Simulation summary

[DD-PBE0 on HSE06 geometries] w-AlN, aluminum-site palladium, charge 0, spin 3/2, about C3v symmetry, nucleus: N with 3 Al at 1.86 to 1.88 Å and 1 Pd at 2.08 Å, 2.08 Å from the atom with the most spin, mean of 4 alike: a_iso(¹⁴N) = 8.12 MHz, nitrogen-14 anisotropic hyperfine parameter (A∥ − a)/2 = 4.07 MHz, e²Qq/h (¹⁴N) = 2.31 MHz, ∫(ρ↑ − ρ↓) dV over the atom's Voronoi cell = 0.321 electrons